According to r²SCAN, the neutral point defect Ni(Pt) in tetragonal Co2PtNi (space group I4/mmm) (simulation box of 36 atoms) has an avg. 1NN radial relaxation around the defect (+ outward, − inward) of -0.056 Å and a max. displacement of host atoms of 0.057 Å.
At the r²SCAN level, a neutral Ni vacancy (14-fold site) in Au2Ni3Sn2 (space group R-3m) (28-atom cell) shows an avg. 1NN radial relaxation around the defect (+ outward, − inward) of -0.008 Å and a max. displacement of host atoms of 0.112 Å.
At the r²SCAN level, the neutral point defect As(Mn) in hexagonal MnRhAs (space group P63mc) (simulation box of 36 atoms) shows an avg. 1NN radial relaxation around the defect (+ outward, − inward) of 0.030 Å and a max. displacement of host atoms of 0.126 Å.
At the r²SCAN level, the neutral point defect V(Ge) (site 3 of 4) in monoclinic Ge2Si3 (space group Cm) (simulation box of 30 atoms) shows an avg. 1NN radial relaxation around the defect (+ outward, − inward) of -0.189 Å and a max. displacement of host atoms of 0.204 Å.
At the r²SCAN level, the neutral point defect V(Ta) in hexagonal TaNiSi (space group P-62m) (simulation box of 27 atoms) shows an avg. 1NN radial relaxation around the defect (+ outward, − inward) of -0.038 Å and a max. displacement of host atoms of 0.329 Å.
At the r²SCAN level, the neutral point defect V(Cu) (site 3 of 5) in orthorhombic Pt4NiCu11 (space group Fmmm) (simulation box of 32 atoms) shows an avg. 1NN radial relaxation around the defect (+ outward, − inward) of -0.026 Å and a max. displacement of host atoms of 0.048 Å.
According to r²SCAN, the neutral point defect V(Ru) in tetragonal TiRu2Al (space group P4/mmm) (simulation box of 32 atoms) has an avg. 1NN radial relaxation around the defect (+ outward, − inward) of -0.008 Å and a max. displacement of host atoms of 0.051 Å.
At the r²SCAN level, the neutral point defect Zr(W) in tetragonal ZrWO4 (space group I41/amd) (simulation box of 24 atoms) shows an avg. 1NN radial relaxation around the defect (+ outward, − inward) of 0.053 Å and a max. displacement of host atoms of 0.065 Å.
At the r²SCAN level, the neutral point defect Rh(Mn) in tetragonal TiMnRh2 (space group P4/mmm) (simulation box of 32 atoms) shows an avg. 1NN radial relaxation around the defect (+ outward, − inward) of 0.001 Å and a max. displacement of host atoms of 0.086 Å.
At the r²SCAN level, the neutral point defect Fe(La) in rhombohedral LiLa2FeO6 (space group R-3) (simulation box of 40 atoms) (remark: not the ground state) shows an avg. 1NN radial relaxation around the defect (+ outward, − inward) of -0.109 Å and a max. displacement of host atoms of 0.499 Å.
According to r2SCAN+D3(BJ), the neutral point defect v(Se) (site 2 of 4) in triclinic WVS2Se2 (space group P1) (simulation box of 24 atoms) has an avg. 1NN radial relaxation around the defect (+ outward, − inward) of 0.140 Å and a max. displacement of host atoms of 0.438 Å.
At the r²SCAN level, the neutral point defect V(As) (site 2 of 2) in monoclinic La5YAs6 (space group C2/m) (simulation box of 36 atoms) shows an avg. 1NN radial relaxation around the defect (+ outward, − inward) of 0.082 Å and a max. displacement of host atoms of 0.154 Å.
According to r²SCAN, a neutral As vacancy (site 2 of 4) in InGa6As7 (space group I-4m2) (28-atom cell) has an avg. 1NN radial relaxation around the defect (+ outward, − inward) of -0.078 Å and a max. displacement of host atoms of 0.623 Å.
According to r²SCAN, the neutral point defect V(Ta) (6-fold site) in tetragonal Ta3Ge2 (space group P4/mbm) (simulation box of 30 atoms) has an avg. 1NN radial relaxation around the defect (+ outward, − inward) of -0.182 Å and a max. displacement of host atoms of 0.266 Å.
At the r²SCAN level, the neutral point defect V(Sc) in rhombohedral ScHfN2 (space group R-3m) (simulation box of 28 atoms) shows an avg. 1NN radial relaxation around the defect (+ outward, − inward) of 0.118 Å and a max. displacement of host atoms of 0.118 Å.
According to GGA-PBEsol, the neutral point defect V(Bi) in hexagonal SrAuBi (space group P63mc) (simulation box of 24 atoms) has an avg. 1NN radial relaxation around the defect (+ outward, − inward) of -0.194 Å and a max. displacement of host atoms of 0.215 Å.
According to r²SCAN, a neutral Ta vacancy (site 3 of 3) in Ta6Nb5 (space group C2/m) (33-atom cell) has an avg. 1NN radial relaxation around the defect (+ outward, − inward) of -0.117 Å and a max. displacement of host atoms of 0.155 Å.
According to r²SCAN, the neutral point defect Ni(B) (3-fold site) in tetragonal CeNiB4 (space group I4/mmm) (simulation box of 24 atoms) has an avg. 1NN radial relaxation around the defect (+ outward, − inward) of 0.135 Å and a max. displacement of host atoms of 0.297 Å.
At the r²SCAN level, the neutral point defect As(Ni) in tetragonal SrNi4SbAs2 (space group P4/mmm) (simulation box of 32 atoms) shows an avg. 1NN radial relaxation around the defect (+ outward, − inward) of 0.104 Å and a max. displacement of host atoms of 0.895 Å.
At the r²SCAN level, the neutral point defect V(B) in tetragonal Cr3B2 (space group P4/mbm) (simulation box of 30 atoms) (remark: doubtful: the result may have an error that comes from the set-up or the analysis) shows an avg. 1NN radial relaxation around the defect (+ outward, − inward) of -0.019 Å.
According to HSE, a neutral Co vacancy in BaCoTaO5 (space group C2/c) (32-atom cell) has an avg. 1NN radial relaxation around the defect (+ outward, − inward) of 0.222 Å and a max. displacement of host atoms of 0.376 Å.
According to r²SCAN, the neutral point defect V(Ru) in tetragonal SrRuAgP (space group P4/nmm) (simulation box of 32 atoms) has an avg. 1NN radial relaxation around the defect (+ outward, − inward) of -0.091 Å and a max. displacement of host atoms of 0.096 Å.
According to r²SCAN, the neutral point defect V(B) in trigonal Al2BP2As (space group P3m1) (simulation box of 54 atoms) (remark: doubtful: the result may have an error that comes from the set-up or the analysis) has an avg. 1NN radial relaxation around the defect (+ outward, − inward) of -0.310 Å.
At the r²SCAN level, the neutral point defect V(Ti) in rhombohedral Ti2TaNbC4 (space group R-3m) (simulation box of 32 atoms) shows an avg. 1NN radial relaxation around the defect (+ outward, − inward) of 0.059 Å and a max. displacement of host atoms of 0.075 Å.